Si30C10O55H30 supercell representing OSG (SiCOH) with 1 terminal methyl per 3 Si, reaction Si-O + HCl → Si-Cl + H-O of one molecule with one Si-O bond, single typical site: bond length 1.62 Å, Si under attack with 4 O neighbors, departing O with 2 Si neighbors and a bond angle of 132° / r2SCAN+rVV10 (remark: the glass is a bond-switching model; the highest of 2 saddles) / change in zero-point energy from the isolated gas molecule and empty glass to the transition state: 0.11 eV
glassy MgSiO3, reaction Si-O + HF → Si-F + H-O of one molecule with one Si-O bond, at a representative 1.7 Å Si–O bond, with the attacked Si coordinated by 4 O, and the leaving O by 2 Si and 1 Mg at 110° and 111° to that bond / r2SCAN+rVV10 (remark: a learned potential made the glass; other bonds change too; rough, as the saddle's unstable mode wasn't resolved) / change in zero-point energy from the isolated gas molecule and empty glass to the transition state: 0.03 eV
non-crystalline SiCN hydrogenated to 39 at.% H (cell formula Si36N22C28H54), reaction Si-N + HF → Si-F + H-N of one molecule with one Si-N bond, single representative site, Si-N length 1.72 Å, attacked Si coordination 3 N + 1 C, leaving N coordination 1 H + 2 Si, angles at N of 118 and 128 deg to the bond / r2SCAN+rVV10 (remark: the glass is a bond-switching model; other bonds change too; the highest of 3 saddles; rough, as the saddle's unstable mode wasn't resolved; a higher saddle may lie on the way) / change in zero-point energy from the isolated gas molecule and empty glass to the transition state: 0.13 eV
borophosphosilicate glass with three B and two P to 14 Si (modelled as Si28B6P4O75), reaction B-O + HF → B-F + H-O of one molecule with one B-O bond, at one 1.35 Å bond picked for a low product, with the attacked B bonded to 3 O, and the leaving O to 1 B and 1 Si at an angle of 134° to the bond / r2SCAN+rVV10 (remark: the glass is a bond-switching model; the attacked bond doesn't fully break) / change in zero-point energy from the isolated gas molecule and empty glass to the transition state: -0.01 eV / ZPE correction to ΔE_rxn (relative to the separated gas molecule and glass): 0.07 eV
amorphous Si2N2O, reaction Si-O + H2O → Si-OH + H-O of one molecule with one Si-O bond, at one 1.64 Å bond picked as typical, with the attacked Si bonded to 1 O and 3 N, and the leaving O to 2 Si at an angle of 128° to the bond / r2SCAN+rVV10 (remark: a learned potential made the glass; the attacked bond doesn't fully break) / change in zero-point energy from the isolated gas molecule and empty glass to the transition state: 0.06 eV
silicon-rich amorphous SiN:H containing 13 at.% hydrogen (modeled as Si52N56H16), reaction Si-N + HF → Si-F + H-N of one molecule with one Si-N bond, at one 1.78 Å bond selected for its low-energy transition state, attacked Si coordinated to 3 N and 1 Si, leaving N to 3 Si at 103° and 113° to that bond / r2SCAN+rVV10 (remark: the glass is a bond-switching model; the attacked bond doesn't fully break) / change in zero-point energy from the isolated gas molecule and empty glass to the transition state: -0.01 eV / ZPE correction to ΔE_rxn (relative to the separated gas molecule and glass): 0.12 eV
glassy Zn2SiO4, reaction Si-O + H2O → Si-OH + H-O of one molecule with one Si-O bond, at a representative 1.66 Å Si–O bond, with the attacked Si coordinated by 4 O, and the leaving O by 2 Si and 1 Zn at 120° and 121° to that bond / r2SCAN+rVV10 (remark: a learned potential made the glass; other bonds change too; the highest of 2 saddles; rough, as the saddle's unstable mode wasn't resolved; includes a lasting rearrangement of the glass) / change in zero-point energy from the isolated gas molecule and empty glass to the transition state: 0.11 eV
hydroxylated monoclinic ZrO2(-111), with 2.3 terminal OH, 2.3 bridging OH and 2.3 H2O per nm², reaction O-H* + GaMe3 → O-GaMe2* + CH4 (first ligand exchange), 1.33 nm² surface cell / r2SCAN+rVV10 / zero-point energy correction to the transition-state energy relative to the separated reactants: -0.05 eV / ΔE_ZPE of the overall reaction, from separated reactants to separated products: 0.01 eV
SiBCN glass (H atomic fraction 8%, model stoichiometry Si28B24N54C8H10), reaction B-N + NH3 → B-NH2 + H-N of one molecule with one B-N bond, one B–N bond (1.46 Å) chosen for a low-lying TS, with 1 N and 2 C around the attacked B, and 1 B and 2 Si around the leaving N, whose other bonds lie at 98° and 130° to it / r2SCAN+rVV10 (remark: the glass is a bond-switching model; this glass's gap and easiest reactions may be those of defects; the attacked bond doesn't fully break) / change in zero-point energy from the isolated gas molecule and empty glass to the transition state: 0.03 eV / ZPE correction to ΔE_rxn (relative to the separated gas molecule and glass): 0.15 eV
uncovered MgO (100) crystal face, etch step SF4(g) → F (on 1 Mg) + SF3 (on 2 Mg and 1 O) (SF4 breaking its S-F bond), 1.41 nm² surface cell / r2SCAN+rVV10 (remark: the saddle covers only a later part of the step) / ZPE correction to the transition-state energy relative to the separated reactants: 0.02 eV
glassy HfO2, reaction Hf-O + NH3 → Hf-NH2 + H-O of one molecule with one Hf-O bond, single typical site: bond length 2.25 Å, Hf under attack with 6 O neighbors, departing O with 3 Hf neighbors and angles to the bond of 106° and 140° / r2SCAN+rVV10 (remark: a learned potential made the glass; other bonds change too; the attacked bond doesn't fully break) / change in zero-point energy from the isolated gas molecule and empty glass to the transition state: 0.03 eV / ZPE correction to ΔE_rxn (relative to the separated gas molecule and glass): 0.13 eV
glassy Si3N4, reaction Si-N + H2S → Si-SH + H-N of one molecule with one Si-N bond, attack on the Si of an SiN4 unit at one 1.82 Å bond chosen for a low saddle point, leaving N shared by 3 Si at 90° and 134° to that bond / r2SCAN+rVV10 (remark: a learned potential made the glass; other bonds change too; the highest of 2 saddles) / change in zero-point energy from the isolated gas molecule and empty glass to the transition state: 0.08 eV
amorphous InGaZnO4, reaction In-O + H2O → In-OH + H-O of one molecule with one In-O bond, at one 2.19 Å bond picked as typical, with the attacked In bonded to 6 O, and the leaving O to 4 In at angles of 108°, 112° and 139° to the bond / r2SCAN+rVV10 (remark: a learned potential made the glass; the attacked bond doesn't fully break) / change in zero-point energy from the isolated gas molecule and empty glass to the transition state: -0.01 eV
amorphous LaAlO3, reaction La-O + NH3 → La-NH2 + H-O of one molecule with one La-O bond, at one 2.37 Å bond picked for a low product, with the attacked La bonded to 6 O, and the leaving O to 4 La at angles of 96°, 115° and 138° to the bond / r2SCAN+rVV10 (remark: a learned potential made the glass; other bonds change too; the attacked bond doesn't fully break) / change in zero-point energy from the isolated gas molecule and empty glass to the transition state: 0.02 eV / ZPE correction to ΔE_rxn (relative to the separated gas molecule and glass): 0.10 eV
Ga2O3(010) (β phase, bare surface), ligand transfer O* + MoF6 → O-MoF5* + F*, which hands F to a top Ga atom (originally bonded to 3 O), 1.37 nm² surface cell / r2SCAN+rVV10 (remark: the surface is metastable, as it has a lower form) / zero-point energy correction to the transition-state energy, relative to the separated reactants: 0.05 eV / ΔE_ZPE for the reaction, from isolated reactants to product: 0.04 eV
bare W(110) slab, reaction C4H7O* + H2O → butanal + OH* at a full inhibitor layer of butanal (bound by butanal → C4H7O* + ½ H2; 4.0 per nm²), 1.48 nm² supercell / r2SCAN+rVV10 / zero-point energy correction to the transition-state energy relative to the separated reactants: 0.05 eV
a-TiO2 (4.1 OH/nm²), reaction C2H3O2* + H2 → AcOH + H* at a full inhibitor layer of acetic acid (bound by AcOH + OH* → C2H3O2* + H2O; 4.1 per nm²), 1.46 nm² supercell / r2SCAN+rVV10 (remark: one patch of a glass that a learned potential made) / zero-point energy correction to the transition-state energy relative to the separated reactants: 0.07 eV
regular-density glassy SiO2 (structure created by bond switching), reaction Si-O + HF → Si-F + H-O of one molecule with one Si-O bond, single reaction site picked for a low TS: breaking bond 1.64 Å, first shell of attacked Si 4 O, first shell of leaving O 2 Si, angle at leaving atom 129° / r2SCAN+rVV10 (remark: the glass is a bond-switching model; the highest of 2 saddles) / change in zero-point energy from the isolated gas molecule and empty glass to the transition state: -0.01 eV
low-k organosilicate glass (SiCOH) with a 1:1 CH3:Si ratio (Si22C22O33H66 supercell), reaction Si-CH3 + H2 → Si-H + CH4 of one molecule with one Si-CH3 bond, a single typical 1.84 Å bond between the attacked Si (bound to 3 O, 1 C) and the leaving C (bound to 3 H, 1 Si, angles to the bond 110°, 111°, 113°) / r2SCAN+rVV10 (remark: the glass is a bond-switching model; other bonds change too) / change in zero-point energy from the isolated gas molecule and empty glass to the transition state: 0.13 eV
glassy Al3O3N, reaction Al-O + H2O → Al-OH + H-O of one molecule with one Al-O bond, attack on Al bonded to 4 O and 1 N, at one 1.85 Å bond chosen for a low-energy TS, the leaving O linking 3 Al with angles of 132° and 139° to that bond / r2SCAN+rVV10 (remark: a learned potential made the glass; other bonds change too; rough, as the saddle's unstable mode wasn't resolved; a higher saddle may lie on the way) / change in zero-point energy from the isolated gas molecule and empty glass to the transition state: 0.05 eV
glassy Hf2Si2O5N2, reaction Hf-N + H2O → Hf-OH + H-N of one molecule with one Hf-N bond, single site chosen for low TS energy, bond length: 2.01 Å, attacked Hf coordination: 3 O + 2 N, leaving N coordination: 4 Hf, angles to the bond at that N: 96°, 103°, 151° / r2SCAN+rVV10 (remark: a learned potential made the glass; other bonds change too; the attacked bond doesn't fully break) / change in zero-point energy from the isolated gas molecule and empty glass to the transition state: -0.01 eV / ZPE correction to ΔE_rxn (relative to the separated gas molecule and glass): 0.14 eV
non-crystalline SiCN hydrogenated to 21 at.% H (cell formula Si46N32C26H28), reaction Si-H + HF → Si-F + H2 of one molecule with one Si-H bond, cleavage of one 1.47 Å bond chosen for a low-lying transition state, between an attacked Si bonded to 1 H, 2 N and 1 C and a leaving H bonded to 1 Si / r2SCAN+rVV10 (remark: the glass is a bond-switching model; other bonds change too; this glass's gap and easiest reactions may be those of defects; the highest of 3 saddles; the H passes by way of another atom; a higher saddle may lie on the way) / change in zero-point energy from the isolated gas molecule and empty glass to the transition state: -0.02 eV
fluorinated (110) face of rutile-phase SnO2 carrying 9.3 fluorine atoms per square nanometer, ligand transfer F* + AlCl(CH3)2 → CH3* + AlFCl(CH3), which hands CH3 to a top Sn atom (originally bonded to 5 O and 1 F), 1.29 nm² surface cell / r2SCAN+rVV10 (remark: other bonds change too; sensitive to the slab's thickness) / zero-point energy correction to the transition-state energy, relative to the separated reactants: 0.02 eV / zero-point contribution to the reaction energy with reactants and products both at infinite separation: 0.03 eV
glassy Na2Si2O5, reaction Si-O + H2O → Si-OH + H-O of one molecule with one Si-O bond, for cleavage of one 1.67 Å bond chosen for its low final-state energy, with attack on Si bound to 4 O and the leaving O bridging 2 Si and 1 Na at 92° and 150° to the cleaved bond / r2SCAN+rVV10 (remark: a learned potential made the glass; other bonds change too; rough, as the saddle's unstable mode wasn't resolved) / change in zero-point energy from the isolated gas molecule and empty glass to the transition state: 0.03 eV
hydrogenated amorphous silicon-carbon alloy (a-SiC:H) with 42 at.% H (model composition Si40C44H60), reaction Si-H + H2 → Si-H + H2 of one molecule with one Si-H bond, attack at a single representative 1.48 Å bond, on a four-coordinate Si with H at 1.48 Å and C at 1.85, 1.87 and 1.89 Å, departing H bound to 1 Si / r2SCAN+rVV10 (remark: the glass is a bond-switching model; other bonds change too) / change in zero-point energy from the isolated gas molecule and empty glass to the transition state: 0.11 eV
CH2-bridged OSG (SiCOH) with CH2 at 25% of the bridging sites (modeled as Si32C16O48H32), reaction Si-O + HCl → Si-Cl + H-O of one molecule with one Si-O bond, attack at the Si of one SiO2C2 unit, 1.63 Å bond picked for low saddle-point energy, leaving O shared by 2 Si with a bridging angle of 134° / r2SCAN+rVV10 (remark: the glass is a bond-switching model; the attacked bond doesn't fully break) / change in zero-point energy from the isolated gas molecule and empty glass to the transition state: 0.11 eV / ZPE correction to ΔE_rxn (relative to the separated gas molecule and glass): 0.15 eV
amorphous carbon-doped silicon oxide (SiCOH) with a methyl/Si molar ratio of two thirds (represented by Si27C18O45H54), reaction Si-O + H2O → Si-OH + H-O of one molecule with one Si-O bond, attack on Si bonded to 3 O and 1 C, cleaving one typical 1.62 Å bond to O that bridges 2 Si at 150° / r2SCAN+rVV10 (remark: the glass is a bond-switching model; rough, as the saddle's unstable mode wasn't resolved) / change in zero-point energy from the isolated gas molecule and empty glass to the transition state: 0.03 eV
(2×1) Si(100) with F on every dimer atom, one each, etch step (*Si)2(*SiF)Si• + PF5(g) → (*Si)2(*SiF)SiF + PF4(g) (the dangling bond taking F from PF5), 1.18 nm² surface cell / r2SCAN+rVV10 (remark: its electronic state is in doubt) / zero-point energy correction to the transition-state energy, relative to the separated reactants: 0.01 eV
Cl/Ge(111), reaction SiH2(g) + Cl* → SiH2Cl* (insertion in a surface bond) at a surface Ge atom, 1.25 nm² surface cell / r2SCAN+rVV10 (remark: a structure isn't fully relaxed; other bonds change too; the saddle covers only part of the step) / zero-point energy correction to the transition-state energy relative to the separated reactants: 0.19 eV
glassy Si4O5N2, reaction Si-O + H2O → Si-OH + H-O of one molecule with one Si-O bond, attack on Si bonded to 3 O and 1 N, cleaving one typical 1.62 Å bond to O that bridges 2 Si at 124° / r2SCAN+rVV10 (remark: a learned potential made the glass; rough, as the saddle's unstable mode wasn't resolved; the attacked bond doesn't fully break; a higher saddle may lie on the way) / change in zero-point energy from the isolated gas molecule and empty glass to the transition state: 0.07 eV
sp²-hybridized amorphous BN, reaction B-N + NH3 → B-NH2 + H-N of one molecule with one B-N bond, single typical site: bond length 1.47 Å, B under attack with 3 N neighbors, departing N with 3 B neighbors and angles to the bond of 110° and 122° / r2SCAN+rVV10 (remark: the glass is a bond-switching model; the attacked bond doesn't fully break) / change in zero-point energy from the isolated gas molecule and empty glass to the transition state: -0.03 eV
clean Si(001)-2×1 with a single Sb atom at the nearest non-bonded equivalent surface site, reaction PH3(g) → PH2* + H* (dissociative adsorption) at the two atoms of one dimer (bare Si and bare Si), 2.36 nm² surface cell / r2SCAN+rVV10 / zero-point energy correction to the transition-state energy relative to the separated reactants: 0.00 eV / change in zero-point energy from the separated reactants to the product: 0.06 eV